Computed values

Bi1 O3 Rh1 in Pnma | DFT (r2SCAN) | conduction-band effective mass: 2.00 m_e
Ca3NbO6 in R-3 | DFT (r2SCAN) | DOS at the Fermi level: 0.75 per eV per atom
C₁₀H₈BiCl₃N₂ in P1̄ | r2SCAN+rVV10 shifted to the HSE06 gap | photon energy at which the direct absorption coefficient reaches 1 μm⁻¹: 3.68 eV | calculated excess of the optical onset over the energy gap: 0.22 eV | photon energy at which the direct absorption coefficient reaches 10 μm⁻¹: 4.33 eV | absorption coefficient at 589 nm from direct transitions: 0.00 per μm | limiting efficiency of a 0.5-micrometre-thick solar cell based on the direct absorption spectrum: 0.6 %
O6 Sr2 V1 Zr1 in P1̄ | hybrid DFT (HSE06) | calculated minimum vertical gap between the valence and conduction bands: 2.37 eV
Hf1 Mg2 N4 Zr1 in P2/m | DFT (r2SCAN) | elastic tensor component C44: 148 GPa | elastic tensor component C55: 115 GPa | elastic tensor component C66: 134 GPa | elastic tensor component C15: 31.8 GPa | elastic tensor component C25: -37.9 GPa | elastic tensor component C35: -32.1 GPa
Al1 Gd1 Pd1 in Pnma | DFT (r2SCAN) | Pd quadrupolar coupling magnitude: 230 MHz | highest NQR transition frequency for Pd: 68.0 MHz | aluminum electric field gradient (V_zz): -1.18 ×10²¹ V/m² | aluminum electric field gradient (EFG) asymmetry parameter: 0.37 | Al quadrupolar coupling magnitude: 4.17 MHz | highest NQR transition frequency for Al: 1.22 MHz
Cu5Ga3 in Cmmm | DFT (r2SCAN) | ε″ (interband, 0.5 eV): 52 | ε″ (interband, 0.75 eV): 33 | ε″ (interband, 1 eV): 27 | ε″ (interband, 1.25 eV): 30 | ε″ (interband, 1.5 eV): 26 | ε″ (interband, 2 eV): 16
PbTi4S8 in R-3m | DFT (r2SCAN) | formation energy per atom: -1.42 eV/atom
LaMgSi3 in Cmcm | DFT (r2SCAN) | Mg quadrupolar coupling magnitude: 4.54 MHz | highest NQR transition frequency for Mg: 1.33 MHz
Sr2Ca3P4 in P21/c | DFT (r2SCAN) | electron density-of-states effective mass: 6.3 m_e | electron effective density of states (Nc) at 300 K: 3.9e+20 cm^-3 | gap to the next-higher conduction band: 0.00 eV | hole effective mass m_p*: 1.0 m_e | hole DOS effective mass: 1.9 m_e | effective DOS N_v (T = 300 K): 6.5e+19 cm^-3
La2 Mn1 Rh4 Sb3 in P4̄m2 | DFT (r2SCAN) | Mn quadrupolar coupling magnitude: 25.7 MHz | highest NQR transition frequency for Mn: 7.69 MHz
Ge1 Mg2 Pt1 in P6₃/mmc | hybrid DFT (HSE06) | calculated energy band gap: 0.00 eV
V3Sb2S6 in P63/mcm | hybrid DFT (HSE06) | maximum absolute local magnetic moment on V (atomic-sphere integration): 1.35 μ_B | maximum absolute local magnetic moment on S (atomic-sphere integration): 0.12 μ_B
Ba1 F6 Nb1 in P1̄ | hybrid DFT (HSE06) | maximum absolute local magnetic moment on Nb (atomic-sphere integration): 0.47 μ_B
Ni1 Pt5 in C2/m | DFT (r2SCAN) | log-log slope of magnetic moment versus volume: 1.48 | hydrostatic bulk modulus: 247 GPa
Ba1 Er2 O5 Zn1 in Pnma | DFT (r2SCAN) | ⟨V_Bader⟩(Ba): 22.4 Å3 | ⟨V_Bader⟩(Er): 12.3 Å3 | ⟨V_Bader⟩(Zn): 9.3 Å3 | ⟨V_Bader⟩(O): 13.0 Å3
Cr1 Ni1 Rb2 S4 in Fddd | hybrid DFT (HSE06) | maximum absolute local magnetic moment on Cr (atomic-sphere integration): 1.49 μ_B | maximum absolute local magnetic moment on Ni (atomic-sphere integration): 1.16 μ_B
ScNbSnC in P-6m2 | DFT (r2SCAN) | formation energy per atom: -0.67 eV/atom
alfredopetrovite (Al₂(SeO₃)₃·6H₂O) | r2SCAN+rVV10 | electron density-of-states effective mass: 8.9 m_e | electron effective density of states (Nc) at 300 K: 6.7e+20 cm^-3 | gap to the next-higher conduction band: 0.00 eV | hole effective mass m_p*: 13 m_e | hole DOS effective mass: 17 m_e | effective DOS N_v (T = 300 K): 1.7e+21 cm^-3
Mn8 Mo3 Nb1 in P3m1 | DFT (r2SCAN) | highest spin moment in any atom-centred sphere: 2.94 μ_B
Au1 Cr2 Pt9 in P4/mmm | DFT (r2SCAN) | Fermi-level density of states g(E_F) in the presence of SOC: 1.12 per eV per atom
cupric molybdate-III in P1̄ | r2SCAN shifted to the HSE06 gap | photon energy at which the direct absorption coefficient reaches 1 μm⁻¹: 3.37 eV | calculated excess of the optical onset over the energy gap: 0.00 eV | photon energy at which the direct absorption coefficient reaches 10 μm⁻¹: 3.48 eV | absorption coefficient at 589 nm from direct transitions: 0.00 per μm | limiting efficiency of a 0.5-micrometre-thick solar cell based on the direct absorption spectrum: 1.8 %
Bi5 Rh2 in C2/c | r2SCAN+rVV10 | nearest-neighbour Rh–Bi distance: 2.74 Å
Au4 Hf1 Sc1 in P4/mmm | DFT (r2SCAN) | unscreened Drude plasma frequency ħω_p: 3.60 eV | smallest eigenvalue of the unscreened plasma frequency tensor: 1.50 eV | lowest-energy plasmon: 10.90 eV | solar absorptance of an opaque sample: 51 % | visible transmittance T_vis at a film thickness of 10 nm: 21 % | width of the hyperbolic region: 0.33 eV
Au8 Sb1 Zn2 in C2/m | DFT (r2SCAN) | ⟨V_Bader⟩(Au): 19.3 Å3 | ⟨V_Bader⟩(Zn): 11.0 Å3 | ⟨V_Bader⟩(Sb): 20.3 Å3
Y2NiPtAl4 in Amm2 | DFT (r2SCAN) | nearest-neighbour Ni–Al distance: 2.44 Å | nearest-neighbour Pt–Al distance: 2.54 Å | nearest-neighbour Y–Ni distance: 2.84 Å | nearest-neighbour Y–Pt distance: 2.89 Å
Au5 Zn2 in Ibam | DFT (r2SCAN) | ⟨ε_2^inter⟩ (800–2500 nm): 53
Fe3 Ge1 Sc2 in P6₃/mmc | DFT (r2SCAN) | absorption cross section per particle volume (C_abs/V) for a small sphere immersed in water, 400 to 700 nm: 14 μm²/μm³ | absorption cross section per particle volume (C_abs/V) for a small sphere immersed in water, 700 to 1350 nm: 3.7 μm²/μm³
Gd2 Ge5 Ir3 in Ibam | DFT (r2SCAN) | gadolinium electric field gradient (V_zz): -5.03 ×10²¹ V/m² | gadolinium electric field gradient (EFG) asymmetry parameter: 0.99 | Gd quadrupolar coupling magnitude: 154 MHz | highest NQR transition frequency for Gd: 89.0 MHz
CaTi(PO4)2 in P-3m1 | DFT (r2SCAN) | ΔE_hull: 54 meV/atom | cohesion energy: 5.90 eV/atom | theoretical density: 3.14 g cm⁻³
Li1 O6 Ti1 V2 in P1 | r2SCAN+U shifted to the HSE06 gap | calculated excess of the optical onset over the energy gap: 0.10 eV | photon energy at which the direct absorption coefficient reaches 10 μm⁻¹: 2.35 eV | absorption coefficient at 589 nm from direct transitions: 0.00 per μm | limiting efficiency of a 0.5-micrometre-thick solar cell based on the direct absorption spectrum: 16.0 %
Al1 Pt1 Ta2 in P4mm | DFT (r2SCAN) | partial DOS of Ta 5d states at E_F per eV and Ta atom: 0.63 | partial DOS of Pt 5d states at E_F per eV and Pt atom: 0.12 | partial DOS of Al 3p states at E_F per eV and Al atom: 0.16